{"formula": "CsLiHgSe2", "sg": "I-4m2", "xc": "hybrid DFT (HSE06)", "mean atomic volume [Å3/atom]": 29.1}
{"formula": "Ta2WSi2", "sg": "P4/mbm, #127", "xc": "r2SCAN+SOC", "remark": "doubtful: it includes the strain energy of another functional's geometry", "formation energy [eV/atom]": -0.45}